First-principles data

C diffusion along the coincidence interface of Ru(0001) with two sheets of graphene, 13:16 coincidence cell, 13.9° rotation, graphene strained -1% and -1% by rev-vdW-DF2 (remark: the same calculation in r2SCAN missed its lab check; an idealized interface) => energy penalty for substitutional occupancy by C relative to its most stable state there 0.34 eV, energy penalty for interstitial occupancy by C relative to its most stable state there 0.00 eV